Formula & Space group & Case & Functional & Remark & Change in the relaxed work of separation per P atom (its segregation energy from the crystal to the new surface, negative if it embrittles) [eV] & Relative change in the relaxed work of separation (from the pure crystal's) [%] \\
\hline
Fe & Im$\bar{3}$m, No. 229 & (100) cleavage through a layer of substitutional P on Fe sites, P areal density 3.22 nm⁻², i.e. 1 per 4 in-plane primitive cells, uncharged cell, interlayer spacing 1.39 Å at the cut & r²SCAN on rescaled PBEsol geometries & the same calculation in PBEsol missed its lab check & -0.87 & -8.9 \\